Simulation summary

Calculations on ScPt7Ge2 (space group I4/mmm) with r2SCAN yield a bulk modulus B of 206 GPa.

With r2SCAN, we obtain for Sr2InGaO5 (space group Cmc21) a bulk modulus B of 110 GPa.

Calculations on Mg4NiZn3 (space group P4/mmm) with r2SCAN yield a bulk modulus B of 66 GPa.

Calculations on CaAgF4 (space group I4/mcm) with r2SCAN yield a bulk modulus B of 81 GPa.

With r2SCAN, we obtain for Sr3Au4Al4 (space group I-43m) a bulk modulus B of 69 GPa.

With r2SCAN, we obtain for CaFe4Sn6 (space group I-42m) a bulk modulus B of 64 GPa.

Calculations on Ba2ThMg2Bi4 (space group C2/m) with r2SCAN+rVV10 yield a bulk modulus B of 40 GPa.

With r2SCAN, we obtain for V3Fe4Zn (space group R-3m) a bulk modulus B of 128 GPa.

With r2SCAN, we obtain for Hf2FePd (space group P4/mmm) a bulk modulus B of 153 GPa.

Calculations on K3Ba2UO6 (space group C2/m) with r2SCAN+U yield a bulk modulus B of 56 GPa.

Calculations on Li6CuB4O10 (space group P1) with r2SCAN yield a bulk modulus B of 63 GPa.

With r2SCAN, we obtain for Y2AuZn16 (space group R3m) a bulk modulus B of 98 GPa.